Calculated properties

Formula	Space group	System	Theory	Remark	Vertical emission energy if radiative (electron capture at charge +2) [eV]
monoclinic ZrO2	P21/c	Sr on Zr's site, net spin 2 μB at charge +2 and 1 μB at charge +1, in a metastable form at charge +1	DD-r²SCAN	the same atoms are lower as another defect; such values missed their lab check	3.79